DFT results

Crystal; Space group; System; Theory; Remark; Result
InGaZnO4; P2/m, no. 10; Zn–Li defect pair (Zn_{Ga}–Li_{Zn}), cations ordered, energetically most favourable configuration at each charge; HSEsol; not checked against measurements; "relaxation volume of the defect with charge +1, electron chemical potential at the VBM 3.0 Å^3; relaxation volume of the defect with charge +1, electron chemical potential at the CBM 6.6 Å^3"
porous OSG (SiCOH) network of composition Si27C18O45H54 with three Si atoms for every two methyl groups; -; one N2 molecule, most stable location in one simulation box, center-to-nearest-atom distance in undisturbed glass: 2.96 Å, shortest contact: N···H 2.82 Å; rev-vdW-DF2 on r2SCAN+rVV10 geometries; "not checked against measurements; the glass is a bond-switching model"; E(host + dissolved gas) − E(host) − E(free gas) -0.19 eV
hcp Ru (50-52)[1-210] symmetric tilt boundary; -; -; r2SCAN; this method missed its lab check; "grain boundary energy 1.687 J/m2; area-normalized excess volume 0.22 Å"
β-Si3N4(0001) with 6.0 NH2 and 6.0 NH per nm²; -; band of the symmetric C-H stretch of CH3 bonded to Si (2 modes per cell) at the reacting site after the step N-H* + SiMe2(NMe2)2 → N-SiMe2(NMe2)* + HNMe2, 1.5 nm² cell; PBEsol; the product may have lower forms; average length of the bonds undergoing the stretching vibration 1.104 Å